- Zn<sub>6</sub>B<sub>2</sub>C<sub>3</sub>O<sub>3</sub> (No. 25), at 12 GPa: GGA-PBE density of states within about 0.4 eV of the Fermi level 0.196 states/eV per atom